{"formula": "RbKC2", "sg": "Pnma", "case": "(010) surface, 11.4 Å film", "xc": "r2SCAN+D3(BJ)-ATM", "EA [eV]": 0.47}
{"formula": "orthorhombic Cs4H3Br", "sg": "Pmmm", "xc": "MS2", "remark": "doubtful", "hole effective mass mh* harmonically averaged over directions [m₀]": 1.074}
{"formula": "triclinic BaCu2Sb2Se6", "sg": "P-1", "case": "(010) surface, 20.4 Å thick film", "xc": "PBEsol", "IP [eV]": 5.30}
{"formula": "monoclinic PdCuP2O7", "sg": "C2", "case": "V_{O}^× center (site 4 of 4), cell size N_atoms = 33", "xc": "HSE06", "remark": "not the ground state", "cell spin magnetic moment [μB]": 3, "maximum site-projected spin moment [μB]": 0.802}